Calculated properties

| crystal | symmetry | method | remark | result |
|---|---|---|---|---|
| O₂ScTeY | P2₁/m | r2SCAN | - | optical permittivity ε_opt 6.24; ionic dielectric constant 11.0; refractive index 2.50; Δn 0.237; reflectivity below the band gap 0.183; high-frequency polarizability α∞ 14.2 Å³ per formula unit |
| Dy2Co(SO4)2(TeO3)2 | P-1 | r2SCAN+U | - | root-mean-square displacement of oxygen atoms along a at 298 K 0.115 Å; rms displacement of O along the b axis at 298 K 0.108 Å; u_rms,∥c(O, 298 K) 0.106 Å |
| AlBiO₃ | Pmc2₁ | r2SCAN | signs depend on the cell's orientation | electronic part of the linear electro-optic coefficient r51 0.00 pm/V; electronic part of the linear electro-optic coefficient r33 1.05 pm/V; electronic part of the linear electro-optic coefficient r42 1.43 pm/V; electronic part of the linear electro-optic coefficient r23 1.40 pm/V; electronic part of the linear electro-optic coefficient r13 0.00 pm/V |
| MgO₂₀Ru₄Sr₁₀ | I4/m | r2SCAN and HSE06 | - | optical permittivity ε_opt 15.7; ionic dielectric constant 16.0; refractive index 3.96; Δn 2.504; reflectivity below the band gap 0.356; high-frequency polarizability α∞ 95.0 Å³ per formula unit |